[LDA (VWN)] SnS₂, ultrathin sheet, parallel-stacked bilayer, S on top of Sn: calculated band gap Eg = 1.15 eV
[DFT (PBE)] RuRhCo2 (P3m1): calculated band gap Eg = 0.00 eV
[GW (G0W0 from PBEsol)] 2H-CuInO₂ (P6₃/mmc): calculated band gap Eg = 1.26 eV
[r2SCAN+rVV10] tetragonal AgAu (P4/mmm), m/n superlattice, m = 1, n = 1: calculated band gap Eg = 0.00 eV
[HSE06@PBE] InGaSSe, sheet, two layers, turned 180°, S over Ga: calculated band gap Eg = 1.96 eV
[hybrid DFT (HSE06)] trigonal ordered Al₀.₅Ga₀.₅Sb (P3m1): calculated band gap Eg = 0.75 eV
[hybrid DFT (HSE06)] Y2Te2Se, sheet, two layers, parallel, Te over Te: calculated band gap Eg = 1.27 eV
[PBE+D3(BJ)] CdZnO2 (P-4m2) (remark: doubtful: so small a gap may close between the k-points): calculated band gap Eg = 0.04 eV
[revPBE] rhombohedral ordered Mo₀.₂₅W₀.₇₅ (R3̄m): calculated band gap Eg = 0.00 eV
[hybrid DFT (HSE06)] trigonal ordered Mg₀.₂₅Cd₀.₂₅Zn₀.₅S (P3m1), m/n superlattice, m = 1, n = 1: calculated band gap Eg = 2.92 eV
[DFT (PBE)] monoclinic In₃Ga₃P₅As (Cm), m/n superlattice, m = 2, n = 2: calculated band gap Eg = 0.65 eV
[BLYP] antiperovskite Cu₃PdN: calculated band gap Eg = 0.00 eV
[DFT (PBEsol)] orthorhombic TaWSi₂C₄ (P222₁), m/n superlattice, m = 2, n = 2: calculated band gap Eg = 0.00 eV
[DFT (PBE)] rhombohedral ordered In₀.₅Ga₀.₅Sb₀.₂₅As₀.₇₅ (R3m): calculated band gap Eg = 0.00 eV
[PBE0@PBE] B2TaNbO8 (Pmma), 2 + 2 superlattice: calculated band gap Eg = 5.70 eV
[HSE06@PBE] RbAgY2F8 (P2/m), 1 + 1 superlattice: calculated band gap Eg = 5.05 eV